{"compound": "Zr3C", "space_group": "C2/m", "method": "optB88-vdW", "density of states within about 0.4 eV of the Fermi level [states/eV per atom]": 0.884}
{"compound": "BaPd2Sn2", "space_group": "C2/m", "method": "DFT-PBEsol", "energy of formation [eV per atom]": -0.74}
{"compound": "HfTiCSi", "space_group": "Pmn21", "method": "optB88-vdW", "density of states within about 0.2 eV of the Fermi level [states/eV per atom]": 0.358}
{"compound": "Nb4Mo3Ni", "space_group": "Pmmm", "method": "DFT (LDA)", "density of states within about 0.2 eV of the Fermi level [states/eV per atom]": 0.944}
{"compound": "CuAgGaBO4", "space_group": "I-4", "method": "DFT-r2SCAN", "volume [Å³ per atom]": 10.4}
{"compound": "CrAlF6", "space_group": "R-3", "method": "DFT-HSE06", "net moment [μB per atom]": 0.38}
{"compound": "BaLaAgS3", "space_group": "Cmcm", "method": "PBEsol+D3(BJ)", "computed band gap [eV]": 1.64}
{"compound": "Zr3MoIr2", "space_group": "Cmmm", "method": "DFT-PBEsol", "density of states within about 0.2 eV of the Fermi level [states/eV per atom]": 0.469, "shear modulus (Hill average) [GPa]": 74.64, "Young's modulus (Hill average) [GPa]": 199.1, "Poisson's ratio (Hill average)": 0.334, "longitudinal speed of sound in a polycrystal [km/s]": 5.003, "transverse speed of sound in a polycrystal [km/s]": 2.499}
{"compound": "In3AlSbAs3", "space_group": "Amm2", "method": "DFT (LDA)", "elastic Debye temperature [K]": 249.2}
{"compound": "ScInAl2N4", "space_group": "I-4", "method": "DFT-PBEsol", "static permittivity": 10.8}
{"compound": "Al2MoVN4", "space_group": "P3m1", "method": "TM", "energy of formation [eV per atom]": -0.86}
{"compound": "NbCo2Cu", "space_group": "P4/mmm", "system": "same cell size and shape as NbRh2Cu", "method": "SevenNet-0 (machine-learned potential)", "lowest optical phonon at the zone centre (negative if imaginary) [cm⁻¹]": -40.91}
{"compound": "TaAl2F8", "space_group": "C2/m", "method": "DFT-r2SCAN", "remark": "doubtful: it includes the strain energy of another functional's geometry", "energy of formation [eV per atom]": -2.92}
{"compound": "K2PbF2Cl2", "space_group": "I4/mmm", "method": "DFT-PBEsol", "computed smallest direct gap [eV]": 3.241}
{"compound": "Ti4ZnInC2", "space_group": "P-6m2", "method": "SCAN", "volume [Å³ per atom]": 14.2}
{"compound": "ZrMoAl6", "space_group": "P4/mmm", "method": "DFT-HSE06", "volume [Å³ per atom]": 16.0}